First-principles data

We ran TASK on Hf3PtS7Se (space group P3m1) and found that its effective mass of electrons is 0.63 m₀.
When Sr2Ir2Al7Cd (space group P2/m) is calculated with PET-MAD-S 1.6 (machine-learned potential), the bulk elastic modulus is 67 GPa.
When Heusler TiCo2Al is calculated with DFT-HSE06 (remark: doubtful), the theoretical band gap Eg is 0.0 eV.
We ran BEEF-vdW on CdZrN2 (space group I4_1/amd) (remark: without LO-TO splitting) and found that its maximum zone-center phonon frequency (no LO-TO splitting) is 490 cm^-1.
When HgSnS (space group Cmcm) (pressure: 0.5 GPa) is calculated with r2SCAN+rVV10, the average volume per atom is 26 Å³ per atom.
We ran DFT-r2SCAN on Pt4MgGa5 (space group Cm) (-1% uniaxial strain along [001]) and found that its unit-cell edge length a is 12.93 Å, its unit-cell edge length b is 4.240 Å, its c-axis lattice parameter is 7.243 Å, its ρ_calc is 11.62 g/cm^3, its mean NN distance is 2.553 Å and its minimum first-shell distance around Pt is 2.508 Å.
We ran GFN1-xTB (tight binding) on lead(II) telluride (space group P6_3/mmc) (B4-type starting model) and found that its C11 is 106.0 GPa, its C12 is 110.3 GPa, its C13 is -7.70 GPa, its C33 is 251.3 GPa, its C44 is 9.95 GPa and its energy per atom referenced to the NiAs-type structure is 135.7 meV per atom.
We ran DFT-r2SCAN on MgLa2N (space group P63/mmc) and found that its ΔHf is -0.7 eV atom⁻¹.
When Ba3NiRu2Ir3As6 (space group F222) (+1.2% biaxial strain parallel to (100)) is calculated with DFT-r2SCAN, the distance from iridium to the furthest atom in its first coordination sphere is 2.441 Å and the (100) out-of-plane strain is -0.792 %.
When TiTaGe2Si2 (space group F222) is calculated with DFT-HSE06, the lowest q = 0 optical phonon frequency ν_opt (minus sign if imaginary) is 115.1 cm^-1.
When Si2H2Cl4 (space group P2_1/c) (pressure: 4 GPa) is calculated with DFT-r2SCAN, the theoretical minimum direct band gap is 4.903 eV.
We ran SevenNet-l3i5 (machine-learned potential) on AgSbTe (space group Pnma) and found that its average volume per atom is 33 Å³ per atom.
When Sr2Sn2Bi (space group Cmmm) is calculated with mBEEF (remark: doubtful: it includes the strain energy of another functional's geometry), the ΔHf is -0.6 eV atom⁻¹.
We ran DFT-PBEsol on VCrMnGe (space group F-43m) (-1.2% uniaxial strain along [110]) (remark: doubtful) and found that its net magnetic moment μ is 0.5 μB/atom.
We ran DFT-r2SCAN on TaRhPtZn (space group I-4m2) and found that its density of states N(E) averaged over approximately EF ± 0.2 eV is 0.302 states/eV per atom and its Fermi-surface average of vF is 3.453 10⁵ m/s.
When Cs2AuH5 (space group I4mm) is calculated with DFT-HSE06, the effective mass of electrons is 0.78 m₀.
We ran DFT-PBEsol on ScAgGa (space group P-62m) and found that its theoretical band gap Eg is 0.0 eV.
When Ir3WO8 (space group Immm) is calculated with TM, the density of states N(E) averaged over approximately EF ± 0.4 eV is 0.431 states/eV per atom, the spin polarization around the Fermi energy is 0.03 % and the highest spin magnetic moment among all atomic sites is 0.160 Bohr magnetons.
We ran DFT (LDA) on C4H2N4S4 (space group C2/c) and found that its theoretical minimum direct band gap is 2.951 eV.
When Fe6In2SnSb (space group P-6m2) (ferromagnetic configuration) is calculated with optB88-vdW, the net magnetic moment μ is 1.4 μB/atom.
We ran MACE-MPA-0 (machine-learned potential) on PtCoGeSi (space group P4mm) and found that its Voigt–Reuss–Hill shear modulus is 54.62 GPa, its Young's modulus (Voigt–Reuss–Hill average) is 148.3 GPa, its C11 is 199.0 GPa, its C12 is 157.6 GPa, its C13 is 138.2 GPa and its C33 is 324.9 GPa.
When Ba2AgAuIn (space group Imm2) is calculated with DFT-PBEsol, the average volume per atom is 30 Å³ per atom.
We ran PET-OMat-S (machine-learned potential) on YRu (space group P6_3/mmc) and found that its lowest q = 0 optical phonon frequency ν_opt (minus sign if imaginary) is 94.32 cm^-1.
We ran PET-MAD-S 1.6 (machine-learned potential) on NbV2As (space group Cmcm) (remark: without LO-TO splitting) and found that its maximum zone-center phonon frequency (no LO-TO splitting) is 350 cm^-1.
We ran DFT-PBEsol on ordered In0.5Ga0.5Al5N5As (space group P1) (+3% strain along the [100] axis, no transverse cell relaxation) and found that its density of states N(E) averaged over approximately EF ± 0.4 eV is 0.075 states/eV per atom, its strain energy per atom is 7.462 meV per atom and its stress along the uniaxial loading direction (positive for tension) is 6.471 GPa.
We ran DFT-r2SCAN on zinc metagermanate (space group R32) and found that its theoretical minimum direct band gap is 2.587 eV.
We ran DFT-r2SCAN on inverse perovskite Sr3GeO (space group Pnma) (biaxially strained by +1.5% in the (001) plane, cell otherwise fixed) and found that its mean NN distance is 2.715 Å, its minimum first-shell distance around O is 2.587 Å and its distance from oxygen to the furthest atom in its first coordination sphere is 2.608 Å.
We ran mBEEF on HfIr6Sn (space group P4/mmm) and found that its average volume per atom is 15 Å³ per atom.
When Pb3ZrTi2O9 (space group Pm) is calculated with DFT-HSE06, the theoretical band gap Eg is 3.3 eV.
When BaSeP2O8 (space group C2/m) (-3% biaxial strain parallel to (001)) is calculated with BEEF-vdW, the average volume per atom is 14 Å³ per atom.
When BaTi2InO6 (space group Cm) is calculated with DFT-r2SCAN, the highest spin magnetic moment among all atomic sites is 0.334 Bohr magnetons.
When Nb4LiAlC2 (space group P-6m2) is calculated with PET-OMat-S (machine-learned potential), the ΔHf is -0.3 eV atom⁻¹.